r2SCAN predicts that the Cu_i× defect in InGaN2 (Cc) (32-atom host supercell) has a maximum host-atom displacement Δr_max of 0.615 Å. r2SCAN predicts that a neutral Al interstitial in Y3IrNi2Al3 (P31m) (27-atom cell) has a maximum host-atom displacement Δr_max of 2.227 Å. r2SCAN predicts that a neutral Sb vacancy in Co4SnSb12 (Im-3) (34-atom cell) has a maximum host-atom displacement Δr_max of 3.325 Å. r2SCAN gives the H_i× defect in Y8SbAs3Te4 (R-3m) (32-atom host supercell) a maximum host-atom displacement Δr_max of 0.150 Å. r2SCAN predicts that the He_i× defect in Ag3GeS4 (I-42m) (32-atom host supercell) has a maximum host-atom displacement Δr_max of 0.153 Å. r2SCAN predicts that the In_i× defect in In5AlAs5Sb (P3m1) (36-atom host supercell) has a maximum host-atom displacement Δr_max of 0.265 Å. r2SCAN predicts that the Ba_i× defect in Ba2RuN2 (I4/mmm) (25-atom host supercell) has a maximum host-atom displacement Δr_max of 0.572 Å. PBEsol gives the V_Ni× defect (6-fold site) in FeNi3P2 (C2/c) (24-atom host supercell) a maximum host-atom displacement Δr_max of 0.128 Å. r2SCAN+D3(BJ) predicts that the Zr_i× defect in ZrSnS3Se (Pmn21) (24-atom host supercell) has a maximum host-atom displacement Δr_max of 0.315 Å. r2SCAN gives the H_i× defect in La2Pd4InSi3 (P-4m2) (30-atom host supercell) a maximum host-atom displacement Δr_max of 0.136 Å. r2SCAN gives the O_i× defect in FePt4PdP (P4/mmm) (28-atom host supercell) (remark: not the ground state) a maximum host-atom displacement Δr_max of 0.488 Å. r2SCAN gives the N_i× defect in La5Ag2Sb (I4/mcm) (32-atom host supercell) a maximum host-atom displacement Δr_max of 0.166 Å. r2SCAN gives the H_i× defect in Zr7In (Fm-3m) (32-atom host supercell) a maximum host-atom displacement Δr_max of 0.017 Å. r2SCAN predicts that the B_i× defect in YPd6Cu6 (C2/m) (26-atom host supercell) has a maximum host-atom displacement Δr_max of 0.379 Å. PBEsol predicts that the O_i× defect in Ba2CuTeO6 (I4/mmm) (30-atom host supercell) has a maximum host-atom displacement Δr_max of 0.586 Å. r2SCAN predicts that the O_i× defect in LiYS2 (I41/amd) (32-atom host supercell) has a maximum host-atom displacement Δr_max of 0.509 Å. r2SCAN predicts that the V_Ta× defect (17-fold site) in Ta3GeN (Cmcm) (30-atom host supercell) has a maximum host-atom displacement Δr_max of 0.177 Å. r2SCAN predicts that the C_i× defect in MgPt2Ga (P63/mmc) (32-atom host supercell) has a maximum host-atom displacement Δr_max of 1.941 Å. r2SCAN gives a neutral Rh interstitial in Ca2TiRh4As3 (P-4m2) (30-atom cell) a maximum host-atom displacement Δr_max of 1.185 Å. r2SCAN gives the N_i× defect in InGa6AlN8 (F-43m) (32-atom host supercell) a maximum host-atom displacement Δr_max of 0.579 Å. r2SCAN gives the O_i× defect in Ba4Ni (Fdd2) (30-atom host supercell) a maximum host-atom displacement Δr_max of 0.414 Å. r2SCAN predicts that a neutral Pd interstitial in Rb2PdF2Cl2 (Cmmm) (28-atom cell) has a maximum host-atom displacement Δr_max of 0.221 Å. r2SCAN gives a neutral Te interstitial in SrLaAgS2Te (Cmcm) (36-atom cell) a maximum host-atom displacement Δr_max of 1.529 Å. r2SCAN predicts that the Cu_i× defect in SrPbSe2 (R-3m) (28-atom host supercell) has a maximum host-atom displacement Δr_max of 0.259 Å.